Calculated properties

With rev-vdW-DF2, we obtain for a bilayer van der Waals heterostructure of MoSe$_{2}$ on WSe$_{2}$ with parallel alignment and AbA CaC stacking order (anion positions in capital letters, lowest plane first, strained to remove the lattice mismatch) (remark: not checked against measurements) an electrostatic potential step (vacuum above minus below) of 12.9 mV, an interlayer shear mode of rigid layers of 16.2 cm-1 and an interlayer breathing mode of rigid layers of 27.5 cm-1.

With optB86b-vdW, we obtain for a parallel bilayer of boron phosphide on WS2 in AbA Ab stacking (anion positions in capital letters, lowest plane first, strained to remove the lattice mismatch) (remark: not checked against measurements) an electrostatic potential step (vacuum above minus below) of 78.3 mV.

With HSE06-D3(BJ) on r2SCAN+rVV10 geometries, we obtain for an antiparallel-stacked heterobilayer of ZrSe$_{2}$ atop GaSe with the stacking sequence AbbA BaC (anion positions in capital letters, lowest plane first, strained to remove the lattice mismatch) (remark: not checked against measurements) an electrostatic potential step (vacuum above minus below) of -7.6 mV.

Calculations on a 5-layer stack of MoS2 in AbA BaB CbC BaB AbA stacking (sites lettered from the bottom, anions in capitals) with HSE06-D3(BJ) on r2SCAN+rVV10 geometries (remark: not checked against measurements) yield an electrostatic potential step (vacuum above minus below) of 0.0 mV and an out-of-plane 2D polarization (positive upward) of 0.000 pC/m.

Calculations on a bilayer of α-In2Se3-type Ga2Se3 (fourfold side down) in AbBcA CbBaC stacking (sites labeled bottom to top, uppercase for anions and lowercase for cations) with HSE06-D3(BJ) on r2SCAN+rVV10 geometries (remark: not checked against measurements) yield an electrostatic potential step (vacuum above minus below) of -2635.7 mV.

With rev-vdW-DF2, we obtain for a parallel bilayer of HfSe2 on ZrSe2 in AbC CaB stacking (anion positions in capital letters, lowest plane first, strained to remove the lattice mismatch) (remark: not checked against measurements) an electrostatic potential step (vacuum above minus below) of 50.5 mV.

With HSE06-D3(BJ) on r2SCAN+rVV10 geometries, we obtain for a 5-layer stack of WSe2 in AbA CaC AcA CaC AcA stacking (sites lettered from the bottom, anions in capitals) (remark: not checked against measurements) an electrostatic potential step (vacuum above minus below) of 44.9 mV and an out-of-plane 2D polarization (positive upward) of 0.398 pC/m.

Calculations on a bilayer of H-WSTe (S-W-Te from the bottom) on WSe2 in AbA BcB stacking (anion positions in capital letters, lowest plane first, strained to remove the lattice mismatch) with rev-vdW-DF2 (remark: not checked against measurements) yield an electrostatic potential step (vacuum above minus below) of 1265.8 mV, an interlayer shear mode of rigid layers of 16.5 cm-1 and an interlayer breathing mode of rigid layers of 26.6 cm-1.

With optB86b-vdW, we obtain for a MoSSe-on-WSe$_{2}$ heterobilayer in AbA BaB registry (Se-Mo-S with Se at the interface) (anion positions in capital letters, lowest plane first, strained to remove the lattice mismatch) (remark: not checked against measurements) an electrostatic potential step (vacuum above minus below) of -779.6 mV, an interlayer shear mode of rigid layers of 18.1 cm-1 and an interlayer breathing mode of rigid layers of 30.1 cm-1.

Calculations on an antiparallel bilayer of PtS2 on H-MoTe2 midway between AbA BaC and AbA CbA stacking (anion positions in capital letters, lowest plane first, strained to remove the lattice mismatch) with optB86b-vdW (remark: not checked against measurements) yield an electrostatic potential step (vacuum above minus below) of -311.7 mV.

With rev-vdW-DF2, we obtain for an AbA BcB-stacked MoSe$_{2}$ bilayer at 0° twist (layers pressed together at 2 GPa, registry given from bottom to top, anions as capital letters) (remark: not checked against measurements) an electrostatic potential step (vacuum above minus below) of -79.5 mV, an interlayer shear mode of rigid layers of 23.6 cm-1, an interlayer breathing mode of rigid layers of 40.1 cm-1, a splitting of the top two valence bands at K of 89 meV and a mean electrostatic potential at the upper layer's atoms minus the lower's of -75.3 mV.

Calculations on an Ab Bc-stacked BN bilayer at 0° twist (layers pressed together at 1 GPa, registry given from bottom to top, anions as capital letters) with rev-vdW-DF2 (remark: not checked against measurements) yield an electrostatic potential step (vacuum above minus below) of 164.9 mV, an interlayer shear mode of rigid layers of 39.7 cm-1, an interlayer breathing mode of rigid layers of 100.5 cm-1 and a mean electrostatic potential at the upper layer's atoms minus the lower's of 160.0 mV.

Calculations on a parallel bilayer of GaS on H-MoTe2 midway between AbA BccB and AbA CaaC stacking (sites lettered from the bottom, anions in capitals, strained to a common lattice) with HSE06-D3(BJ) on r2SCAN+rVV10 geometries (remark: not checked against measurements) yield an electrostatic potential step (vacuum above minus below) of 35.1 mV.

With HSE06-D3(BJ) on r2SCAN+rVV10 geometries, we obtain for a bilayer of H-MoSTe (S-Mo-Te from the bottom) on WSe2 in AbA AbA stacking (anion positions in capital letters, lowest plane first, strained to remove the lattice mismatch) (remark: not checked against measurements) an electrostatic potential step (vacuum above minus below) of 1545.2 mV.

With HSE06-D3(BJ) on r2SCAN+rVV10 geometries, we obtain for a bilayer of α-In2Se3-type In2S3 (fourfold side down) in AbBcA BaAcB stacking (sites lettered from the bottom, anions in capitals) (remark: not checked against measurements; a layer's own planes slip at some shifts, so it may keep its form only by symmetry) an electrostatic potential step (vacuum above minus below) of -3400.8 mV.

With HSE06-D3(BJ) on r2SCAN+rVV10 geometries, we obtain for a three-layer MoS$_{2}$/WS$_{2}$/WS$_{2}$ vdW heterostack with MoS$_{2}$ at the bottom and stacking order AbA-CaC-AbA (anion positions in capital letters, lowest plane first, strained to remove the lattice mismatch) (remark: not checked against measurements) an electrostatic potential step (vacuum above minus below) of 25.6 mV and an out-of-plane 2D polarization (positive upward) of 0.227 pC/m.

With rev-vdW-DF2, we obtain for a monolayer of SnS$_{2}$ stacked on an identically oriented HfS$_{2}$ monolayer in the AbC AbC arrangement (anion positions in capital letters, lowest plane first, strained to remove the lattice mismatch) (remark: not checked against measurements) an electrostatic potential step (vacuum above minus below) of -54.0 mV, an interlayer shear mode of rigid layers of 18.0 cm-1 and an interlayer breathing mode of rigid layers of 33.0 cm-1.

With HSE06-D3(BJ) on r2SCAN+rVV10 geometries, we obtain for an antiparallel bilayer of GaSe-type AlTe on InSe in AbbA BaaB stacking (anion positions in capital letters, lowest plane first, strained to remove the lattice mismatch) (remark: not checked against measurements) an electrostatic potential step (vacuum above minus below) of 89.1 mV.

Calculations on a bilayer of α-In2Se3 (fourfold side up) on α-In2Se3 (fourfold side down) in AbBcA BcAaB stacking (sites labeled bottom to top, uppercase for anions and lowercase for cations) with rev-vdW-DF2 in Quantum ESPRESSO on VASP's geometries (remark: not checked against measurements) yield an electrostatic potential step (vacuum above minus below) of 0.3 mV.

With rev-vdW-DF2, we obtain for a bilayer of GaSe-type In2SSe (Se-In-In-S from the bottom) on InSe in AbbA CaaC stacking (anion positions in capital letters, lowest plane first, strained to remove the lattice mismatch) (remark: not checked against measurements) an electrostatic potential step (vacuum above minus below) of -217.2 mV, an interlayer shear mode of rigid layers of 13.1 cm-1 and an interlayer breathing mode of rigid layers of 23.9 cm-1.

With HSE06-D3(BJ) on r2SCAN+rVV10 geometries, we obtain for a 3-layer stack of MoSi2N4 in AbBcBbA BcCaCcB AbBcBbA stacking (sites labeled bottom to top, uppercase for anions and lowercase for cations) (remark: not checked against measurements) an electrostatic potential step (vacuum above minus below) of 0.0 mV and an out-of-plane 2D polarization (positive upward) of 0.000 pC/m.

Calculations on a parallel bilayer of H-WTe2 on H-MoTe2 in AbA AbA stacking (anion positions in capital letters, lowest plane first, strained to remove the lattice mismatch) with rev-vdW-DF2 (remark: not checked against measurements) yield an electrostatic potential step (vacuum above minus below) of 21.4 mV.

With HSE06-D3(BJ) on r2SCAN+rVV10 geometries, we obtain for a parallel bilayer of HfS2 on ZrS2 in AbC CaB stacking (anion positions in capital letters, lowest plane first, strained to remove the lattice mismatch) (remark: not checked against measurements) an electrostatic potential step (vacuum above minus below) of 22.2 mV.

Calculations on a 4-layer stack of H-MoTe2 in AbA BcB CbC BcB stacking (sites labeled bottom to top, uppercase for anions and lowercase for cations) with HSE06-D3(BJ) on r2SCAN+rVV10 geometries (remark: not checked against measurements) yield an electrostatic potential step (vacuum above minus below) of -52.3 mV and an out-of-plane 2D polarization (positive upward) of -0.463 pC/m.